First-principles data

- ordered In0.6Al0.4As0.8Sb0.2(010) slab [Imm2, No. 44], 8.5 Å film: r²SCAN+D3(BJ) surface energy 0.75 J/m²
- In4Sb4Se3S [Cm]: HSE06+D3 hole mass (harmonic mean over directions) 0.871 m_e, energy of mixing from InSbSe and InSbS in the Pm structure -0.477 meV/atom
- VAgLi2S3Se [Cm, No. 8]: SCAN (remark: doubtful: it includes the strain energy of another functional's geometry) energy of mixing from Ag3VS3Se and Li3VS3Se in the R3m structure -11.97 meV/atom
- CuPtScMg [F-43m, No. 216], substitutional palladium impurity at the platinum site (Pd_Pt), 1 in 8: DFT (r2SCAN) density of states within about 0.4 eV of the Fermi level 0.539 states/eV per atom